First-principles data

[vdW-DF-cx] tetragonal LiTe₂Y (P4/mmm): lowest optical phonon at the zone centre (negative if imaginary) = 44.93 cm⁻¹
[SevenNet-0 (machine-learned potential)] orthorhombic AsNbS (Immm), -3% axial strain in the [001] direction (remark: without LO-TO splitting): highest zone-center phonon = 301 cm-1
[DFT (PBEsol)] monoclinic GeHf₃Mg₂O₁₀ (Cm): bulk modulus = 155 GPa
[DFT (PBEsol)] tetragonal AgGaMg₂Te₄ (I4̄2m): lowest optical phonon at the zone centre (negative if imaginary) = 36.45 cm⁻¹
[r2SCAN meta-GGA] monoclinic Cd₃S₂Se (C2/c): mean distance from the Cd site to its 6 nearest neighbours = 2.767 Å
[r2SCAN+rVV10] rhombohedral AlAs₃In₆P₄ (R3m): volume = 25.8 Å³/atom
[HSE06 hybrid DFT] VPd2Cu (P4/mmm): formation energy = -0.23 eV/atom
[PET-OMat-S (machine-learned potential)] tetragonal AuGaNi₂ (P4/mmm), (001) biaxial strain, ε = +1.2%: volume = 13.5 Å³/atom